First-principles data

| Formula | Space group | Case | Functional | Remark | Result |
|---|---|---|---|---|---|
| Co5Cu2 | Immm | (100) surface plane, 6.2 Å thick | DFT-r2SCAN | doubtful | spin polarization around the Fermi energy -63.58 % |
| Ti2Ni9Zn | P4/mmm | - | DFT-PBEsol | - | spin polarization around the Fermi energy -16.57 %; largest atomic spin magnetic moment 0.304 Bohr magnetons |
| Cs3OsO4 | I4/mmm | - | DFT-r2SCAN | - | spin polarization around the Fermi energy 98.28 %; largest atomic spin magnetic moment 0.466 Bohr magnetons |
| Cr2Co5Ir | I4/mmm | - | DFT-r2SCAN | doubtful: the cells may be in different spin or electronic states, so their differences needn't come from the stated change | spin polarization around the Fermi energy -4.36 %; polycrystalline shear modulus in the Voigt-Reuss-Hill approximation 78.48 GPa; Young's modulus (Voigt–Reuss–Hill average) 203.5 GPa; largest atomic spin magnetic moment 1.899 Bohr magnetons |
| Ti4Co3Pt | C2/m | - | DFT-PBEsol | doubtful: the cells may differ in a second way, such as a distortion that only some of them made, so their differences needn't come from the stated change | spin polarization around the Fermi energy 1.37 %; largest atomic spin magnetic moment 0.449 Bohr magnetons |
| PrNiGe2 | Cmcm | (001) surface, 4.2 Å film | optPBE-vdW | - | spin polarization around the Fermi energy 58.34 %; largest atomic spin magnetic moment 2.099 Bohr magnetons |
| Ca5Ir3O12 | P-62m | Co-for-Ir substitution (Co_Ir), site fraction 1/6 | DFT-PBEsol | - | spin polarization around the Fermi energy -4.72 %; net spin magnetic moment per cell 0.861 Bohr magnetons; largest atomic spin magnetic moment 2.167 Bohr magnetons |
| Co2Ag2Cu3 | Cm | - | HSE12s | doubtful: the run may have ended in a false, metastable or unconverged electronic or spin state | spin polarization around the Fermi energy -15.68 %; largest atomic spin magnetic moment 2.040 Bohr magnetons |
| Cs2VCl4Br2 | I4/mmm | Ba-for-Cs substitution (Ba_Cs), site fraction 1/8 | DFT-r2SCAN | - | spin polarization around the Fermi energy 99.94 %; net spin magnetic moment per cell 5 Bohr magnetons; largest atomic spin magnetic moment 1.242 Bohr magnetons |
| cubic perovskite BaNbO3 | Pm-3m | Mo substituting for Nb, 1 in 8 | DFT-PBEsol | doubtful | spin polarization around the Fermi energy -8.94 %; net spin magnetic moment per cell 0.765 Bohr magnetons |
| MnPd2Ga | I4/mmm | (100) surface plane, 7.9 Å thick | DFT-PBEsol | doubtful | spin polarization around the Fermi energy -7.07 % |
| Ti3Pt2PdZn2Al | Amm2 | Mn-for-Ti substitution (Mn_Ti) (site 1 of 2), 11.1% Mn doping | HISS | - | spin polarization around the Fermi energy -10.14 %; net spin magnetic moment per cell 2.498 Bohr magnetons; largest atomic spin magnetic moment 4.433 Bohr magnetons |
| InCoF6 | R-3 | neutral In interstitial, 32-atom cell | LDA+U | - | spin polarization around the Fermi energy -100 %; net spin magnetic moment per cell 13 Bohr magnetons; largest atomic spin magnetic moment 2.992 Bohr magnetons |
| Heusler MnCo2Si | Fm-3m | Au substituting for Mn, 1 in 8 | DFT-HSE06 | doubtful: the average over energy may be far from the value at the Fermi level itself, and can even change the other way | spin polarization around the Fermi energy 46.64 % |
| VPd12Ag3 | P4/mmm | neutral vanadium-on-Ag antisite (site 1 of 2), cell size N_atoms = 32 | MS-PBEl | - | spin polarization around the Fermi energy 13.04 %; largest atomic spin magnetic moment 1.704 Bohr magnetons |
| Co2Pt2NiAl | P4mm | (110) surface plane, 7.6 Å thick | HSE03 | doubtful | spin polarization around the Fermi energy -26.84 % |
| titanium(II) oxide | P-62m | Fe-for-Ti substitution (Fe_Ti) (6-fold site), site fraction 1/18 | DFT-PBEsol | - | spin polarization around the Fermi energy 0.99 %; net spin magnetic moment per cell 4.546 Bohr magnetons; largest atomic spin magnetic moment 3.199 Bohr magnetons |
| Ni2As | Fm-3m | Fe-for-Ni substitution (Fe_Ni), site fraction 1/16 | DFT-r2SCAN | doubtful | spin polarization around the Fermi energy -2.67 %; net spin magnetic moment per cell 4.395 Bohr magnetons |
| TaCo2Al5 | I4/mmm | (100) surface plane, 5.8 Å thick | DFT-r2SCAN | doubtful | spin polarization around the Fermi energy -13.98 % |
| Ba2CuAuO4 | P4/mmm | neutral Cu self-interstitial (Cu_i), cell size N_atoms = 32 | DFT-r2SCAN | - | spin polarization around the Fermi energy -0.15 %; largest atomic spin magnetic moment 0.311 Bohr magnetons |
| nickel(II) aluminate spinel | - | - | GAM | - | spin polarization around the Fermi energy -100 %; largest atomic spin magnetic moment 1.540 Bohr magnetons |
| pentavanadium octasulfide | C2/m | In-for-vanadium substitution (In_V) (site 3 of 3), site fraction 1/10 | DFT-PBEsol | - | spin polarization around the Fermi energy 21.80 %; net spin magnetic moment per cell 2.305 Bohr magnetons; largest atomic spin magnetic moment 1.229 Bohr magnetons |
| 2H-silver nickel oxide | P63/mmc | - | r2SCAN+rVV10 | - | spin polarization around the Fermi energy 99.53 % |
| Mo3VS6Se2 | Cm | neutral V interstitial, 24-atom cell | r2SCAN+rVV10 | - | spin polarization around the Fermi energy 12.94 %; net spin magnetic moment per cell 2.775 Bohr magnetons; largest atomic spin magnetic moment 2.152 Bohr magnetons |